DFT results

| Formula | Space group | Case | Functional | Remark | Result |
|---|---|---|---|---|---|
| MoOBr(ads) → MoBr(ads) + O(ads) on Si-terminated Mo₃Si(110) | - | - | harmonic transition-state theory on rev-vdW-DF2 | this method missed its lab check on barriers | log10(k_1/s⁻¹), forward step, T = 200 °C 3.9; log10(k_1/s⁻¹), forward step, T = 300 °C 5.5; log10(k_1/s⁻¹), forward step, T = 400 °C 6.6; log10 of the site-normalized backward rate constant in s⁻¹ at unit coverages, 300 °C 8.1 |
| amorphous SiO2 with 4.1 OH per nm² | - | reaction O-H* + RuO4 → O-RuO3(OH)* at a full inhibitor layer of octylphosphonic acid (bound by OctPO3H2 + OH* → PC8H18O3* + H2O; 4.1 per nm²), less one molecule per cell,, 1.45 nm² cell, gas at 10 Pa | transition-state theory on rev-vdW-DF2//r²SCAN+rVV10 | not checked against measurements; an unconfirmed saddle; one patch of a glass that a learned potential made; the reference layer relaxed to a lower form; the slab has a lower form; with estimated vibrations | decadic logarithm of the rate coefficient in s⁻¹ for reaction out of the adsorbed state at 250 °C -2.2 |
| reaction Mo(CH2CHCH2)Cp(CO)2* → Mo(CH2CCH2)Cp(CO)2* + H* on Mo(321) | - | - | optB88-vdW//rev-vdW-DF2 | this method puts whole depositions too far uphill | reaction energy for separately adsorbed reactants and products -0.59 eV |
| dicobalt hexacarbonyl tert-butylacetylene adsorbed on chlorinated monoclinic HfO2(-111), with 2.3 terminal Cl and 6.9 bridging Cl per nm² | - | coverage 0.76 per nm², intact | r²SCAN+rVV10 | not checked against measurements | ΔE_ads (negative means binding) -0.80 eV |
| cyclo[CH₂CH₂CH₂CHCHCH] adsorbate on C54-structured TiSi₂(111) with Si termination | - | - | rev-vdW-DF2 | this method missed its lab check | formation energy with CH₄(g) and H₂(g) as reference states 5.06 eV |
| wet-etch step in which aqueous F⁻ breaks the Si-O bond of the SiO₂ cluster model Si(OH)F₂-OSi(OH)₃ | - | 3 extra explicit H2O, [etchant] = 1 M, associative pathway | ωB97M-V/SMD//B3LYP-D4 | this method missed its lab check | gas-phase electronic component of the free-energy barrier at 25 °C 136.2 kJ/mol; ΔΔG‡_solv (continuum model, 25 °C) -65.0 kJ/mol; vibrational zero-point term in the activation Gibbs energy at T = 25 °C -9.5 kJ/mol; thermal enthalpy term in the activation free energy at 25 °C -7.2 kJ/mol; entropic contribution (−TΔS‡) to the Gibbs free energy of activation at 25 °C 16.8 kJ/mol |
| V_O + NH complex near the a-Al₂O₃/a-InGaZnO₄ interface | - | 0.4 angstroms inside the Al₂O₃ (amorphous) from interface 2 | TASK | one site in one model; a metastable level in HSE06; the passivant doesn't stay bonded at the defect; the same calculation in HSE06 missed its lab check | Fermi level above the amorphous InGaZnO₄ VBM at which charge states +2 and +1 have equal formation energy 0.20 eV; Fermi level above the amorphous InGaZnO₄ VBM at which charge states +1 and 0 have equal formation energy 0.42 eV |
| Rh | Fm-3m, #225 | free-standing wire, 0.98 nm across and running along [100],, 21-atom repeat unit | r2SCAN meta-GGA | magnetic here, unlike the bulk, perhaps spuriously; functionals differ widely on its moments | g(E_F), electronic density of states per atom at the Fermi level 1.80 states/(eV atom) |